DFT results

compound, space group, theory, result
NaMoO₃F, #12, hybrid DFT (HSE06), formation energy per atom -2.22 eV per atom
CsSn₂Cl₅, #140, "r²SCAN+rVV10 with independent particles and HSE06's gap, at 589 nm", birefringence Δn at 589 nm for a photon energy below the direct gap 0.091; n at 589 nm (for ħω < direct E_g) 2.09
PaRuSn, #62, DFT (r2SCAN), formation energy per atom -0.54 eV per atom
CaNb₂B₆, #191, DFT (r2SCAN), net spin moment 0.00 μB/atom